With ωB97M-V/C-PCM//B3LYP-D4, we obtain for the breaking of the silicon-silicon bond in SiH₂(OH)-SiH₂OH (a molecular model of silicon) by HF under aqueous conditions (3 further explicit waters, etchant at 1 mol/L, associative path) (remark: this method missed its lab check) a Gibbs energy of the product complex relative to the separated reactants (25 °C) of -125.9 kJ/mol.
Calculations on the scission of the germanium–oxygen bond in Ge(OH)₃-OSi(OH)₃ (a molecular model for the oxide of SiGe) by HCl in water (3 further explicit waters, etchant at 1 mol/L, its parts already together, associative path) with LC-ωPBE-D3(BJ)/SMD//B3LYP-D4 (remark: this method missed its lab check) yield a Gibbs energy of the product complex relative to the separated reactants (25 °C) of 15.2 kJ/mol.
Calculations on the aqueous cleavage of the In-O bond of In(OH)2(H2O)-OZn(OH)(H2O)2 (a cluster model of an oxide of In, Ga, Zn or Sn, such as IGZO or ITO) by oxalic acid (3 further explicit waters, etchant at 1 mol/L, a path on which the metal first binds the new group) with ωB97M-V/SMD//B3LYP-D4 (remark: this method missed its lab check; includes the metal's uptake of water; the metal may hold too few waters; forms with a further bridge, which can be much lower, were left out) yield a Gibbs energy of the product complex relative to the separated reactants (25 °C) of -67.2 kJ/mol.
Calculations on the reaction Si(OH)₃-OGa(OH)₂(H₂O) + H2O (aqueous Si–O cleavage, Ga silicate cluster model) (3 further explicit waters, in pure water, associative path) with PBE0-D3(BJ)/SMD//B3LYP-D4 (remark: this method missed its lab check; includes the metal's uptake of water; the metal may hold too few waters; forms with a further bridge, which can be much lower, were left out) yield a Gibbs energy of the product complex relative to the separated reactants (25 °C) of -4.7 kJ/mol.
With ωB97M-V/SMD//B3LYP-D4, we obtain for the aqueous cleavage of the Si-O bond of Si(OH)3-OTi(OH)3 (a cluster model of a silicate of Ti) by HF (3 further explicit waters, etchant at 1 mol/L, associative path) (remark: this method missed its lab check; includes the metal's uptake of water; the metal may hold too few waters; forms with a further bridge, which can be much lower, were left out) a Gibbs energy of the product complex relative to the separated reactants (25 °C) of 5.9 kJ/mol.
With r²SCAN-D4/SMD//B3LYP-D4, we obtain for the aqueous cleavage of the Ge-O bond of GeF3-OSiH3 (a cluster model of SiGe's oxide) by H2O2 (keeping its O-O bond) (3 further explicit waters, etchant at 1 mol/L, associative path) (remark: this method missed its lab check) a Gibbs energy of the product complex relative to the separated reactants (25 °C) of -15.5 kJ/mol.
With PBE0-D3(BJ)/SMD//B3LYP-D4, we obtain for the Si-Si cleavage reaction between F⁻(aq) and the Si(OH)₃-SiH₃ cluster model of silicon (3 further explicit waters, etchant at 1 mol/L, associative path) (remark: this method missed its lab check) a Gibbs energy of the product complex relative to the separated reactants (25 °C) of -70.3 kJ/mol.
With r²SCAN-D4/SMD//B3LYP-D4, we obtain for the aqueous reaction Si(NHSiH₃)(OH)₂-NHSiH₃ + OH⁻ (Si–N scission, SiN_x cluster model) (3 further explicit waters, etchant at 1 mol/L, associative path) (remark: this method missed its lab check) a Gibbs energy of the product complex relative to the separated reactants (25 °C) of -41.4 kJ/mol.
Calculations on the aqueous cleavage of the Si-Si bond of Si(SiH3)(CH3)(OH)-SiH3 (a cluster model of silicon with carbon) by OH⁻ (3 further explicit waters, etchant at 1 mol/L, associative path) with LC-ωPBE-D3(BJ)/SMD//B3LYP-D4 (remark: this method missed its lab check) yield a Gibbs energy of the product complex relative to the separated reactants (25 °C) of -87.0 kJ/mol.
Calculations on the aqueous cleavage of the Si-O bond of Si(OH)3-OCH3 (a cluster model of deposited SiO2) by HF2⁻ (3 further explicit waters, etchant at 1 mol/L, associative path) with ωB97M-V/SMD//B3LYP-D4 (remark: this method missed its lab check) yield a Gibbs energy of the product complex relative to the separated reactants (25 °C) of -2.5 kJ/mol.
With ωB97M-V/C-PCM//B3LYP-D4, we obtain for the rupture of the silicon–silicon bond in a Si(OH)₃-SiH₃ cluster representing silicon by HO₂⁻ in aqueous medium without loss of the oxygen–oxygen bond (3 further explicit waters, etchant at 1 mol/L, associative path) (remark: this method missed its lab check) a Gibbs energy of the product complex relative to the separated reactants (25 °C) of -100.9 kJ/mol.
Calculations on the aqueous cleavage of the Si-Si bond of Si(SiH3)(NH2)(OH)-SiH3 (a cluster model of silicon with nitrogen) by OH⁻ (3 further explicit waters, etchant at 1 mol/L, associative path) with PBE0-D3(BJ)/SMD//B3LYP-D4 (remark: this method missed its lab check) yield a Gibbs energy of the product complex relative to the separated reactants (25 °C) of -92.1 kJ/mol.
With PBE0-D3(BJ)/SMD//B3LYP-D4, we obtain for H₂SO₄-mediated In–O bond scission in the In₂O₃ model cluster In(OH)₂(H₂O)-OIn(OH)₂(H₂O) in water (3 further explicit waters, etchant at 1 mol/L, its parts already together, a path on which the metal first binds the new group) (remark: this method missed its lab check; includes the metal's uptake of water; the metal may hold too few waters; forms with a further bridge, which can be much lower, were left out) a Gibbs energy of the product complex relative to the separated reactants (25 °C) of -100.2 kJ/mol.
Calculations on the aqueous cleavage of the Si-Si bond of SiH3-SiH3 (a cluster model of silicon) by water (helped by NH3) (3 further explicit waters, etchant at 1 mol/L, associative path) with LC-ωPBE-D3(BJ)/SMD//B3LYP-D4 (remark: this method missed its lab check) yield a Gibbs energy of the product complex relative to the separated reactants (25 °C) of -44.8 kJ/mol.
With ωB97M-V/SMD//B3LYP-D4, we obtain for the aqueous cleavage of the Si-O bond of Si(OH)3-OAl(OH)3⁻ (a cluster model of a silicate of Al) by HF2⁻ (3 further explicit waters, etchant at 1 mol/L, associative path) (remark: this method missed its lab check; continuum solvation is poor at so high a charge; includes the metal's uptake of water; the metal may hold too few waters; forms with a further bridge, which can be much lower, were left out) a Gibbs energy of the product complex relative to the separated reactants (25 °C) of 18.7 kJ/mol.
With LC-ωPBE-D3(BJ)/SMD//B3LYP-D4, we obtain for the aqueous cleavage of the B-N bond of B(OH)2-NHB(NH2)2 (a cluster model of boron nitride) by HF with H3O⁺ (3 further explicit waters, etchant at 1 mol/L, its parts already together, associative path) (remark: this method missed its lab check) a Gibbs energy of the product complex relative to the separated reactants (25 °C) of -42.6 kJ/mol.
Calculations on the aqueous cleavage of the Si-N bond of Si(NH2)2F-NHSiH3 (a cluster model of silicon nitride) by water (no further explicit waters, etchant at 1 mol/L, associative path) with ωB97M-V/SMD//B3LYP-D4 (remark: this method missed its lab check) yield a Gibbs energy of the product complex relative to the separated reactants (25 °C) of -21.7 kJ/mol.
With LC-ωPBE-D3(BJ)/SMD//B3LYP-D4, we obtain for the attack of H₃PO₄(aq) that breaks the Si–N bond of Si(NH₂)₂F-NHSiH₃ (a cluster representing silicon nitride) (no further explicit waters, etchant at 1 mol/L, associative path) (remark: this method missed its lab check) a Gibbs energy of the product complex relative to the separated reactants (25 °C) of -69.9 kJ/mol.
With LC-ωPBE-D3(BJ)/SMD//B3LYP-D4, we obtain for F⁻ attack on a SiH(GeH₃)(OH)-GeH₃ cluster representing SiGe with Si–Ge bond rupture in aqueous medium (3 further explicit waters, etchant at 1 mol/L, associative path) (remark: this method missed its lab check) a Gibbs energy of the product complex relative to the separated reactants (25 °C) of -36.3 kJ/mol.
With r²SCAN-D4/SMD//B3LYP-D4, we obtain for HF-induced Zr–O bond scission in Zr(OH)₃-OSi(OH)₃ (a cluster representing zirconium silicate) in water (3 further explicit waters, etchant at 1 mol/L, a path on which the metal first binds the new group) (remark: this method missed its lab check; includes the metal's uptake of water; the metal may hold too few waters; forms with a further bridge, which can be much lower, were left out) a Gibbs energy of the product complex relative to the separated reactants (25 °C) of -58.3 kJ/mol.
Calculations on the Ge-O hydrolysis step in acidic wet etching of GeO₂ (modeled by the GeCl₂(OH)-OGeH₃ cluster) with aqueous H₃O⁺ (3 further explicit waters, etchant at 1 mol/L, associative path) with ωB97M-V/C-PCM//B3LYP-D4 (remark: this method missed its lab check) yield a Gibbs energy of the product complex relative to the separated reactants (25 °C) of 45.4 kJ/mol.
With r²SCAN-D4/SMD//B3LYP-D4, we obtain for the aqueous cleavage of the Si-N bond of Si(SiH3)(NH2)2-NHSiH3 (a cluster model of silicon-rich nitride) by H3PO4 (3 further explicit waters, etchant at 1 mol/L, associative path) (remark: this method missed its lab check) a Gibbs energy of the product complex relative to the separated reactants (25 °C) of -43.0 kJ/mol.
Calculations on the Si-O hydrolysis step in acidic wet etching of SiO₂ (modeled by the Si(OH)₂F-OSiH₃ cluster) with aqueous H₃O⁺ (6 further explicit waters, etchant at 1 mol/L, associative path) with r²SCAN-D4/SMD//B3LYP-D4 (remark: this method missed its lab check; probably too high, as the hydronium must stay beside the bond) yield a Gibbs energy of the product complex relative to the separated reactants (25 °C) of 28.1 kJ/mol.
With LC-ωPBE-D3(BJ)/SMD//B3LYP-D4, we obtain for Ge-O bond breaking by H₂O₂(aq), without O-O scission, in GeO₂ modeled as a GeCl₃-OGeH₃ cluster (3 further explicit waters, etchant at 1 mol/L, associative path) (remark: this method missed its lab check) a Gibbs energy of the product complex relative to the separated reactants (25 °C) of 44.4 kJ/mol.